When trigonal Ac₂HAsO₂ (P3m1, #156) is calculated with DFT-HSE06, the calculated band gap is 1.28 eV.
We ran PBE+D3 on triclinic P₂O₂F₄ (P-1, #2) and found that its density is 2.18 g/cm³.
We ran DFT-r2SCAN on rhombohedral CaScRh₃Si (R-3m, #166) and found that its formation energy is -0.86 eV per atom.
We ran r2SCAN+rVV10 on KMnCrTe2 (I-4m2) and found that its density is 4.75 g/cm³, its energy above competing phases is 24 meV/atom and its cohesive energy is 3.35 eV/atom.